Computed values

When HgZn2Te3 (I-4m2, tetragonal) is calculated with Stillinger-Weber (force field), the atomic volume is 30.1 A^3/atom. When the (110) facet of HfRuCoAl (F-43m, cubic) (slab thickness = 8.6 Å) is calculated with HSE06 (remark: doubtful: it includes the strain energy of another functional's geometry), the specific surface energy is 2.71 J/m^2. When the (100) surface of NbW2Mo8 (C2/m) (16.8 Å film) is calculated with r2SCAN, the density of states within about 0.2 eV of the Fermi energy is 0.679 states/eV per atom. We ran PBEsol on K2CaSn2S4 (C2/m, monoclinic) and found that its electron band mass is 0.43 mₑ. When the (110) facet of monoclinic aluminum orthoniobate (slab thickness = 10.7 Å) is calculated with HSE06, the calculated band gap Eg is 5.04 eV. We ran LDA on a (001) surface slab of Pt5Ni4 (approximately 8 Å thick, {210} in cubic notation) and found that its calculated band gap Eg is 0.00 eV. We ran r2SCAN+rVV10 on the neutral point defect v_Nb (site 2 of 2) in Nb2WMoSe8 (P3m1, trigonal) (36-atom supercell, elemental reference states) and found that its E_f is 4.98 eV. When the neutral point defect Ti_Al in Ti3Co2Al3 (P-62m, hexagonal) (24-atom simulation cell) is calculated with r2SCAN, the mean radial displacement of the defect's first coordination shell (positive outward) is 0.006 Å and the largest displacement of a host atom is 0.046 Å.